## β-Si3N4(10-10) surface with 4.5 NH2 groups and 4.5 NH groups per nm², etch step (*N)3Si(NH2) + HF(g) + HF(g) → (*N)3SiF + HF(g) + NH3(g) (HF replacing NH2, with a second HF as the proton's relay), 1.32 nm² cell
HSE06-D3(BJ)//r²SCAN+rVV10 results
remark: not checked against measurements
ΔE (separated reactants → separated products): -1.01 eV
reaction energy before product desorption (relative to isolated reactants): -1.79 eV
ΔE for desorbing both volatile reaction products: 0.78 eV

## monoclinic gallium oxide, manganese substitutional on gallium, octahedral Ga site, neutral, 4 unpaired electrons, averaged over directions
r²SCAN + T-matrix and Boltzmann transport results
remark: this method missed its lab check; leaves out scattering by the defect's spin or reorientation
lattice heat conductivity for 1 × 10¹⁷ defects per cubic centimetre at 300 K: 18.7 W/m·K
lattice thermal conductivity at 300 K for a defect concentration of 1 × 10¹⁸ cm⁻³: 18.7 W/m·K
lattice thermal conductivity at 300 K for a defect concentration of 1 × 10¹⁹ cm⁻³: 18.6 W/m·K
κ_L at 300 K with 1 × 10²⁰ defects/cm³: 17.3 W/m·K
phonon thermal conductivity at 300 K and a defect density of 1 × 10²¹ cm⁻³: 11.6 W/m·K

## elementary step *WCl5 + *AlH3 → *AlH3Cl + *WCl4 on the W(110) surface
optB88-vdW//rev-vdW-DF2 results
remark: the same calculation in rev-vdW-DF2 missed its lab check; close to its periodic image, so may depend on the cell's size; only an estimate, as no saddle converged
E_act vs. separately adsorbed reactants: 0.10 eV

## amorphous In-Ga-Zn oxide (In:Ga:Zn = 5:1:3), O atom (bonded to 3 In and 1 Ga at 1.88 to 2.42 Å), defect-free, quenched sample 5
HSE06 on r²SCAN geometries results
remark: such values missed their lab check; a learned potential made the glass
¹⁷O quadrupolar coupling constant C_Q: 3.01 MHz

## O-adsorbed Rh(111) (θ = 5.4 O/nm², initially adsorbate-free surface), 0.75 nm² cell
RPBE//r²SCAN+rVV10 results
remark: r2SCAN+rVV10 missed its lab check on level shifts; r2SCAN+rVV10's magnetism here may be an artefact
work function Φ: 5.61 eV
change in work function from the unmodified surface: 0.62 eV

## rutile (titanium dioxide), tungsten substitutional on titanium, net spin 1 μB at charge +1 and 2 μB at charge 0
HISS results
remark: depends on the cell's size; this method missed its lab check
(+/0) defect level above the top of the valence band: 3.38 eV
(+/0) defect level below the bottom of the conduction band: 0.78 eV

## OH-terminated amorphous InGaZnO4 (6.9 OH nm⁻²), N atom (in C4H13HfN2O; bonded to 2 C and Hf) of the adsorbed product of the step O-Hf(NMe2)3* + H2O → O-Hf(NMe2)2(OH)* + HNMe2 (earlier: Hf(NMe2)4 binds at O-H and loses NMe2 as HNMe2), coverage 0.86 per nm²
PBEsol ΔSCF on r²SCAN+rVV10 geometries results
remark: not checked against measurements; one small patch, and a learned potential made the glass; the surface is metastable, as it has a lower form; the product may have lower forms
N 1s XPS peak shift in binding energy, with N bonded to 2 C and one Hf in vapor-phase Hf(NMe2)4 set to zero: -0.45 eV

## pre-reactive complex for the protonolysis reaction MoO2F2 + H2O2 → MoO2(OOH)F + HF in the gas phase, singlet
PW6B95-D3(BJ)//ωB97X-D3(BJ) results
remark: not checked against measurements
ΔH_298 with respect to the isolated reactants: -42.2 kJ mol⁻¹

## monoclinic ZrO2 (P21/c), Nb on Zr's site next to interstitial H, charge +1, spin 1/2, about C1 symmetry, nucleus: Zr with 7 O at 2.05 to 2.26 Å, 3.54 Å from the atom with the most spin
HSE06 results
remark: not checked against measurements
⁹¹Zr quadrupole coupling constant C_Q: -22.0 MHz
electric field gradient asymmetry parameter: 0.29

## NH3-assisted hydrolysis of the Sn–O bond in the SnO2 cluster model Sn(OH)3-OSn(OH)3 in aqueous solution, 3 further explicit waters, etchant at 1 mol/L, hydrolysis
ωB97M-V/C-PCM//B3LYP-D4 results
remark: this method missed its lab check; the metal has fewer neighbors than in many solids, so may react far more easily than its film; the metal may hold too few waters; ωB97M-V's barriers on metals are below measured ones; forms with a further bridge, which can be much lower, were left out
Gibbs free energy barrier at 25 °C (largest rise from the reactants or any preceding minimum): 45.9 kJ mol⁻¹
log10 k (Eyring, per bond, k in s⁻¹, 25 °C, 1 M etchant): 4.7

## rutile tin dioxide (No. 136), osmium substitutional on tin, charge +1, spin 3/2, about D2h symmetry, nucleus: Sn with 6 O at 2.05 to 2.13 Å, 3.74 Å from the atom with the most spin, mean of 4 alike
r²SCAN on HSE06 geometries results
local spin population from Voronoi analysis: 0.003 electrons

## baddeleyite-type hafnium oxide, complex of a tantalum substitutional on hafnium and a nitrogen interstitial defect, charge -3, spin 1/2, about C1 symmetry, nucleus: Hf with 7 O at 2.03 to 2.60 Å and 1 N at 2.23 Å, 3.42 Å from the atom with the most spin
PBEsol on HSE06 geometries results
remark: hardly checked against measurements for such a metal; the isotropic part lacks core polarization
¹⁷⁷Hf Fermi contact hyperfine interaction: 104 MHz
¹⁷⁷Hf anisotropic hyperfine parameter b (A∥ = a + 2b): -1.03 MHz

## Tl-substituted beta-Ga2O3 (C2/m, Ga-site fraction 1.67%, dopant concentration 6.3×10²⁰ cm⁻³), periodic array of neutral dopants, site beside 6 O, at the undoped r2SCAN lattice, site symmetry m, no spin-orbit coupling
TASK on r²SCAN geometries results
remark: the same calculation in HSE06 missed its lab check; another form is close in energy, and other methods may prefer it
calculated energy gap change due to doping, between the band edges of host character: -0.143 eV

## Sr-doped polar orthorhombic Hf0.5Zr0.5O2 (Pca2₁) with Sr on 3.12% of cation sites and charge-compensating vacancies on 1.56% of O sites, clamped to the polar phase's (111) plane at 0% biaxial strain, in its own lowest orientation, one quasi-random Zr16Hf15SrO63 cell
LDA results
remark: not checked against measurements
pseudocubic short-axis length: 5.006 angstrom
second-longest pseudocubic lattice parameter: 5.037 angstrom
maximum pseudocubic lattice parameter: 5.206 angstrom

## silicon (No. 227), Ar interstitial at the perfect screw dislocation, Burgers vector 1/2⟨110⟩, line along ⟨110⟩, core structure: glide set, reconstructed with a double period, one defect per 15.4 Å of line
dielectric-dependent r²SCAN hybrid on r²SCAN geometries results
remark: the same calculation in r2SCAN missed its lab check; the core shifts or is rebuilt, so it depends on the defects' spacing
defect–dislocation binding energy for q = 0, positive for attraction: 5.50 eV

## arsenic triselenide (No. 12), nickel interstitial defect, in the growth that favours it most, with chemical potentials relative to the elements of -0.79 eV for Ni
r²SCAN+rVV10 with HSE06 band edges results
remark: a lower state may be missing; not checked against measurements
charge-state +2 formation energy (E_F at the VB maximum): 0.37 eV